First-principles data

Task: estimate the r²SCAN result for an O atom (bonded to 2 Ga and 1 Zn; 3.88 Å from the defect) at interstitial H (charge -1; as a hydroxyl; nearest metals In at 2.4 Å, Zn at 2.5 Å, Ga at 2.6 Å, Zn at 2.9 Å and In at 3.0 Å) in amorphous InGaZnO4 (remark: not checked against measurements; a learned potential made the glass; the structure isn't a minimum in HSE06; it may ionize in a larger cell; metals trap two of the electrons, and in HSE06 such forms are almost never as stable as charge +1; without the cell's charged background, about 0.2 eV higher per unit of positive charge; with the core hole its sign may differ).
Answer: initial-state O 1s core-level binding energy shift relative to the O average in the defect-free film 0.05 eV and initial-state chemical shift of the O 1s XPS binding energy from the same atom's defect-free value 0.28 eV